DFT results

crystal, space group, system, method, remark, CQ(¹⁷O) [MHz], Voronoi atomic spin population ρ [electrons]
HfO2, Pca21, "Ti on Hf's site next to interstitial H, charge 0, spin 1/2, about C1 symmetry, nucleus: O with 1 Ti at 2.09 Å and 3 Hf at 2.11 to 2.21 Å, 2.09 Å from the atom with the most spin", r²SCAN on HSE06 geometries, the electron may be partly the host's own, -1.38, 0.005